- Al3 In2 P4 Sb1 (R3m), +1% biaxial strain parallel to (11-20): DFT-LDA energy relative to the unstrained cell 2.135 meV/atom, mean in-plane stress, positive in tension 1.425 GPa
- Hg1 Se1 Te2 Zn2 (Imm2), +1% [010] uniaxial strain, lateral dimensions fixed: Stillinger-Weber (force field) energy relative to the unstrained cell 0.721 meV/atom, uniaxial stress, positive in tension 0.826 GPa
- Cl6 Na1 Rb1 Te1 (P312), -3.6% [1-100] uniaxial strain, lateral dimensions fixed: r2SCAN+D3(BJ) energy relative to the unstrained cell 3.048 meV/atom, uniaxial stress, positive in tension -0.858 GPa
- β-MoB (Cmcm), +3.6% biaxial strain parallel to (100): MACE-MPA-0 (machine-learned potential) energy relative to the unstrained cell 47.22 meV/atom, mean in-plane stress, positive in tension 19.44 GPa
- Al1 H1 O3 Sr2 (I4mm), -3% biaxial strain parallel to (110): SevenNet-0 (machine-learned potential) energy relative to the unstrained cell 15.39 meV/atom, mean in-plane stress, positive in tension -6.455 GPa
- Ag5 Al1 (P4/mmm), +1.5% uniaxial deformation along [100]: EAM (force field) energy relative to the unstrained cell 0.909 meV/atom, uniaxial stress, positive in tension 1.084 GPa
- Hg1 Mg1 P4 Sn2 (I-4), +1.6% uniaxial deformation along [001]: DFT (PBEsol) energy relative to the unstrained cell 0.970 meV/atom, uniaxial stress, positive in tension 0.796 GPa
- In2AlN3 (P-3m1), -0.8% biaxial strain in the (0001) plane: r2SCAN meta-GGA energy relative to the unstrained cell 2.384 meV/atom, mean in-plane stress, positive in tension -4.003 GPa
- ordered Si0.5Sn0.5 (P63mc), -0.5% biaxial strain parallel to (0001): r2SCAN meta-GGA energy relative to the unstrained cell 0.657 meV/atom, mean in-plane stress, positive in tension -0.781 GPa
- Al1 As3 Ga3 P1 (Pmm2), +1% biaxial strain parallel to (001): r2SCAN meta-GGA energy relative to the unstrained cell 1.750 meV/atom, mean in-plane stress, positive in tension 1.250 GPa
- C4 Si3 Ti1 (Amm2), +2.25% [010] uniaxial strain, lateral dimensions fixed: DFT (PBEsol) energy relative to the unstrained cell 6.153 meV/atom, uniaxial stress, positive in tension 8.146 GPa
- Mg2Cd2HgTe5 (Imm2), -0.8% biaxial strain in the (100) plane: DFT (PBEsol) energy relative to the unstrained cell 0.822 meV/atom, mean in-plane stress, positive in tension -0.485 GPa
- Ag2 K2 S4 Th1 (C2/m), +1.6% [100] uniaxial strain, lateral dimensions fixed: SevenNet-0 (machine-learned potential) energy relative to the unstrained cell 1.226 meV/atom, uniaxial stress, positive in tension 0.944 GPa
- WC-type MoP, +4.5% [0001]/[11-20] shear strain: PET-MAD-S 1.6 (machine-learned potential) energy relative to the unstrained cell 13.78 meV/atom, shear stress 6.784 GPa
- Al1 As1, +1.5% biaxial strain parallel to (110): PET-OMat-S (machine-learned potential) energy relative to the unstrained cell 4.758 meV/atom, mean in-plane stress, positive in tension 2.117 GPa
- ordered CaAs0.25P2.75 (P1), +2% biaxial strain parallel to (100): DFT (PBEsol) energy relative to the unstrained cell 3.512 meV/atom, mean in-plane stress, positive in tension 1.276 GPa
- Hg5Se4Te (R3m), +2.4% uniaxial strain along [0001]: r2SCAN+D3(BJ)-ATM energy relative to the unstrained cell 2.990 meV/atom, uniaxial stress, positive in tension 1.343 GPa
- Mg1 O3 Si1 (Ibam), +3.38% [001]/[010] shear strain: DFT (PBEsol) energy relative to the unstrained cell 2.299 meV/atom, shear stress 1.555 GPa
- C2 Hf1 Si1 (Pmc21), biaxially strained by -3.6% in the (001) plane, cell otherwise fixed: BLYP energy relative to the unstrained cell 46.10 meV/atom, mean in-plane stress, positive in tension -16.50 GPa
- Al2 In1 N3 (P-3m1), +1.6% uniaxial deformation along [11-20]: DFT (PBEsol) energy relative to the unstrained cell 2.725 meV/atom, uniaxial stress, positive in tension 5.770 GPa
- rutile SnO2, -2.4% biaxial strain parallel to (100): r2SCAN+SOC energy relative to the unstrained cell 12.62 meV/atom, mean in-plane stress, positive in tension -6.958 GPa
- AgAu2TeSe3I (Cm), +3% uniaxial strain along [001]: r2SCAN+SOC energy relative to the unstrained cell 0.547 meV/atom, uniaxial stress, positive in tension 0.213 GPa
- AlB4N5 (R3m), +1% biaxial strain in the (0001) plane: DFT (PBEsol) energy relative to the unstrained cell 3.167 meV/atom, mean in-plane stress, positive in tension 7.776 GPa
- hexagonal CdSe, +2% [1-100] uniaxial strain, lateral dimensions fixed: bond-order (force field) energy relative to the unstrained cell 2.724 meV/atom, uniaxial stress, positive in tension 1.569 GPa
- zinc-blende BeS (F-43m), -1% biaxial strain in the (110) plane: r2SCAN meta-GGA energy relative to the unstrained cell 2.143 meV/atom, mean in-plane stress, positive in tension -2.304 GPa
- rutile-type RuO2, biaxially strained by -2.25% in the (001) plane, cell otherwise fixed: GFN1-xTB (tight binding) energy relative to the unstrained cell 12.59 meV/atom, mean in-plane stress, positive in tension -9.478 GPa
- Al2 As2 B1 P1 (P3m1), -1% biaxial strain parallel to (0001): DFT-LDA energy relative to the unstrained cell 2.095 meV/atom, mean in-plane stress, positive in tension -1.806 GPa
- Nb1 Ta1 V1 (Imma), +3% [100]/[001] shear strain: SevenNet-l3i5 (machine-learned potential) energy relative to the unstrained cell 1.153 meV/atom, shear stress 0.720 GPa
- 2H-WTe2, biaxially strained by +2.4% in the (0001) plane, cell otherwise fixed: rVV10 energy relative to the unstrained cell 13.45 meV/atom, mean in-plane stress, positive in tension 3.215 GPa
- Ba2LaNbO6 (C2/m), +2% uniaxial strain along [010]: DFT (PBEsol) energy relative to the unstrained cell 2.637 meV/atom, uniaxial stress, positive in tension 2.657 GPa
- CrB-type YSi (Cmcm), +1.6% uniaxial strain along [100]: PET-OMat-S (machine-learned potential) energy relative to the unstrained cell 1.930 meV/atom, uniaxial stress, positive in tension 1.834 GPa
- Al1 Nb1 O6 Sr2 (Fm-3m), biaxially strained by +3% in the (111) plane, cell otherwise fixed: r2SCAN meta-GGA energy relative to the unstrained cell 27.29 meV/atom, mean in-plane stress, positive in tension 11.92 GPa